DFT results

PBE+D3(BJ) run on Sc3B5N8 (space group P3m1) finished: V/N = 9.9 Å^3/atom
rVV10 run on ZnSiSe3 (space group No. 8), P = 1.5 GPa finished: hole effective mass (harmonic mean over directions) = 0.492 m₀
PBE run on SrAgSeH (space group P4/nmm), on the lattice of SrAgSeF finished: mean NN distance = 2.670 Å, avg. NN distance at the H site (4 neighbors) = 2.528 Å
PBE run on ScGaO3 (space group No. 12), (010) plane strained biaxially by -1.2% finished: V/N = 12.0 Å^3/atom
PBEsol run on Sn2GeC (space group P-4m2), +2% biaxial strain in the (001) plane (remark: doubtful) finished: N(E) within ~0.2 eV of EF = 0.140 states/eV per atom
PBEsol+D3 run on Cu2Se (space group Pn-3m), at 3 GPa (remark: doubtful) finished: hole effective mass (harmonic mean over directions) = 0.569 m₀ [measured: Cu2Se (phase not stated) at ambient pressure: hole mass = 0.5 m_e (300 K)]
revPBE run on Ca2BiTaO6 (space group No. 25) (remark: without LO-TO splitting) finished: top zone-centre optical mode = 801 cm⁻¹
PBEsol run on Au4VO4 (space group No. 121) finished: unit-cell edge length a = 8.154 Å, unit-cell parameter c = 4.027 Å, ρ = 11.20 g/cm³, mean NN distance = 1.957 Å, minimum distance from O to its nearest neighbors = 1.733 Å, maximum distance from O to its first-shell neighbors = 1.733 Å